Calculated properties

compound & space group & system & functional & interatomic distance for the most elongated Mo–Mo neighbor pair under 0% tensile strain [angstrom] & interatomic distance for the most elongated Mo–Mo neighbor pair under 1% tensile strain [angstrom] & interatomic distance for the most elongated Mo–Mo neighbor pair under 2.5% tensile strain [angstrom] & interatomic distance for the most elongated Mo–Mo neighbor pair under 5% tensile strain [angstrom] & interatomic distance for the most elongated Mo–Mo neighbor pair under 7.5% tensile strain [angstrom] & interatomic distance for the most elongated Mo–Mo neighbor pair under 10% tensile strain [angstrom] \\
\hline
Mo3Al & Pm-3n & Cr3Si-type structure, in tension along [100], other stresses relaxed & r²SCAN & 2.473 & 2.497 & 2.535 & 2.596 & 2.658 & 2.720 \\